Calculated properties

Compound & System & Functional & Remark & Minimum bond distance r$_{min}$(Ir–Ir) [Å] & Maximum Ir–Ir bond length [Å] & Ir–S bond length to the adsorbate [Å] \\
\hline
(2×2)-O_fcc/Ir(111) at θ_O = 0.25 & surface Ir atom (bonded to 9 Ir, and to S of the adsorbate; 1.1 Å below the adsorbate-free surface's top heavy atom) beside reacted SOCl2 (split into ClOS (on Ir and O) and Cl (on Ir)), areal coverage of 0.98 per square nanometer & r2SCAN+rVV10 & other products may be lower & 2.71 & 2.78 & 2.18 \\